{"compound": "K₄Se₉Ta₂", "space_group": "No. 2", "method": "r²SCAN0", "calculated minimum vertical gap between the valence and conduction bands [eV]": 3.23, "calculated density [g cm⁻³]": 4.27, "energy above the convex hull of competing phases [meV atom⁻¹]": 24}
{"compound": "Y6Ge2SiS14", "space_group": "P3", "method": "HSE06", "calculated minimum vertical gap between the valence and conduction bands [eV]": 2.08, "calculated Eg^SOC [eV]": 1.97}
{"compound": "GaGeO₆SrY", "space_group": "No. 7", "method": "r²SCAN+rVV10", "calculated minimum vertical gap between the valence and conduction bands [eV]": 3.67}
{"compound": "Ba₃IrO₉RuZn", "space_group": "No. 164", "method": "HSE06", "calculated minimum vertical gap between the valence and conduction bands [eV]": 1.33}
{"compound": "LuGeSe3", "space_group": "R-3", "method": "HSE06+D3", "calculated minimum vertical gap between the valence and conduction bands [eV]": 2.09, "calculated Eg^SOC [eV]": 1.90, "calculated density [g cm⁻³]": 6.42, "energy above the convex hull of competing phases [meV atom⁻¹]": 13}
{"compound": "In₃₁S₃₂SbSn₈", "space_group": "No. 146", "method": "HSEsol", "calculated minimum vertical gap between the valence and conduction bands [eV]": 1.53, "calculated Eg^SOC [eV]": 1.32, "calculated density [g cm⁻³]": 4.93, "energy above the convex hull of competing phases [meV atom⁻¹]": 23}
{"compound": "CuLiLu₂Se₄", "space_group": "No. 6", "method": "HSE06", "calculated minimum vertical gap between the valence and conduction bands [eV]": 2.40, "calculated Eg^SOC [eV]": 2.04}
{"compound": "OsSSe", "space_group": "No. 29", "method": "HSEsol", "calculated minimum vertical gap between the valence and conduction bands [eV]": 1.12, "calculated Eg^SOC [eV]": 0.63, "calculated density [g cm⁻³]": 10.60, "energy above the convex hull of competing phases [meV atom⁻¹]": 22}